With vdW-DF2, we obtain for V_Pd⁰ in Pd4Zn2SnGe (P4/mmm) (32-atom host supercell, chemical potentials taken from the elemental phases) (remark: doubtful: it includes the strain energy of another functional's geometry) a formation energy of -0.3 eV.